DFT results

Ni3Mo8N12 (C2/m) was studied in r²SCAN, where its net magnetization equals 0.00 μ_B/atom. Within r²SCAN, Sm2Au9Al14 (I4/mmm) is found to have a V/N of 18.8 Å³ per atom. Within r²SCAN, MgCoGe (P4/nmm) is found to have a V/N of 15.2 Å³ per atom. Within r²SCAN, θ-tantalum(III) nitride is found to have a shear modulus of 258 GPa and an elastic modulus of 624 GPa. Measurements on TaN (hexagonal) find a Young's modulus of 590 GPa. YNiTiS5 (P3) was studied in r2SCAN+rVV10, where its largest atom-resolved magnetic moment equals 1.07 Bohr magnetons, its saturation magnetisation μ_0M_s equals 0.02 T and its magnitude of the spin polarization at the Fermi level equals 61 %. Within r2SCAN+U, MnTcO3 (R-3) is found to have a density of 5.89 g/cm3 and a decomposition energy ΔEd (compound minus competing phases) of -12 meV/atom. CdMn2UO6 (R3) was studied in r2SCAN+U+rVV10, where its bulk modulus B equals 133 GPa. Within r2SCAN+rVV10, Ge2SiP4 (C2/m) is found to have an enthalpy of formation of -0.06 eV atom⁻¹.